Within HISS, a (11-20)-oriented ordered Cd0.25Zn0.75Te surface [No. 160] (10.9 Å film) is found to have a theoretical minimum direct band gap of 2.716 eV. MoOCl3 [No. 14] was studied in HSE12, where its theoretical largest eigenvalue gap in the neighborhood of the Fermi level equals 3.146 eV, its theoretical E_LUMO − E_HOMO equals 3.146 eV and its maximum local spin moment equals 0.481 μ_B.